DFT results

r2SCAN gives GaBr<sub>2</sub>I (P6<sub>3</sub>/mmc) a length of lattice vector a of 4.681 Å, a unit-cell parameter c of 17.24 Å, a crystallographic density D<sub>x</sub> of 3.618 g/cm3 and a ⟨d<sub>NN</sub>⟩ of 2.828 Å.

HSE06 gives chalcopyrite CuInS2 (I-42d) (+2% biaxial strain in the (001) plane) a length of lattice vector a of 5.662 Å, a unit-cell parameter c of 10.90 Å, a crystallographic density D<sub>x</sub> of 4.609 g/cm3, a ⟨d<sub>NN</sub>⟩ of 2.392 Å, a d<sub>min</sub>(Cu–first shell) of 2.361 Å and a longest Cu–neighbour distance in the first coordination sphere of 2.361 Å. Experiment gives unstrained CuInS2 (chalcopyrite, I-42d) a = 5.55, c = 11.08 Å and a density of 4.75 g/cm³.